First-principles data

aluminum [No. 225], vacancy-mediated sodium diffusion, on the Al sublattice, in a pair with one Al vacancy by RPBE on r2SCAN geometries (remark: not checked against measurements) -> migration barrier in all three dimensions 0.57 eV, maximum saddle-point energy of the dopant-moving jumps, with the lowest dopant–vacancy pair as zero 0.19 eV, impurity–vacancy binding energy (positive if attractive) 0.08 eV
nickel disilicide [No. 225], osmium hopping between interstitial positions by r2SCAN meta-GGA (remark: not checked against measurements) -> migration barrier in all three dimensions 4.53 eV, dissolution energy of Os at the rate-limiting saddle point (reference: bulk osmium) 5.12 eV
tantalum nitride [No. 189], copper hopping between interstitial positions by optB86b-vdW on r2SCAN geometries (remark: not checked against measurements) -> diffusion barrier along [001] 2.20 eV, migration barrier in all three dimensions 2.80 eV, energy of the true interstitial relative to the lowest-energy configuration, in which it occupies a host site 0.61 eV, Em for the direct interstitial mechanism, solute never residing on a host site 1.59 eV
OsAl [No. 221], vacancy-mediated ruthenium diffusion, on the Os sublattice, in a pair with one Os vacancy by r2SCAN meta-GGA (remark: not checked against measurements; an upper bound; activation energies built on it missed their lab check) -> migration barrier in all three dimensions 2.83 eV, maximum saddle-point energy of the dopant-moving jumps, with the lowest dopant–vacancy pair as zero 2.40 eV
diffusion of the interstitial Cu along the Σ5 (210)[001] symmetric tilt grain boundary in rock-salt ZrN by RPBE (remark: not checked against measurements) -> diffusion barrier along [001] 0.77 eV, diffusion barrier along [12̄0] 4.46 eV, minimum migration barrier over directions, relative to the bulk value 0.06 eV, migration barrier in the easiest direction minus the bulk's, plus the segregation energy -7.05 eV
Ni₂Al₃ [No. 164], vacancy-mediated scandium diffusion, Sc substituting for Ni together with an Ni vacancy as the initial state, whose lowest-energy solute-vacancy complex places Sc on an Al site by RPBE on r2SCAN geometries (remark: not checked against measurements; an upper bound; activation energies built on it missed their lab check) -> Em in the (001) plane 2.24 eV, upper-bound activation energy for migration in three dimensions 2.36 eV, maximum saddle-point energy of the dopant-moving jumps, with the lowest dopant–vacancy pair as zero 1.46 eV
titanium disilicide [No. 63], vacancy-mediated bismuth diffusion, replacing silicon, paired with a silicon vacancy, with a < c < b by PBEsol on r2SCAN geometries (remark: not checked against measurements; activation energies built on it missed their lab check) -> Em in the (010) plane 1.22 eV, upper-bound activation energy for migration in three dimensions 2.86 eV, maximum saddle-point energy of the dopant-moving jumps, with the lowest dopant–vacancy pair as zero 0.45 eV
c-boron nitride, migration of the Ca_B–V_B pair, path: the lowest for long-range travel, charge -4 by r2SCAN meta-GGA (remark: not checked against measurements) -> diffusion energy barrier 4.03 eV, volume of migration, defined as +∂Em/∂p 0.3 Å³, strain derivative of the migration barrier for biaxial strain in the (001) plane (tensile positive), minimum over orientations -135 meV/%, strain derivative of the migration barrier for biaxial strain in the (001) plane (tensile positive), maximum over orientations 208 meV/%, lower limit over orientations of the slope of hopping barrier versus tensile strain, uniaxial loading along [110] -235 meV/%, maximum strain derivative of the migration barrier over orientations, uniaxial stress along [110] (tensile strain positive) 210 meV/%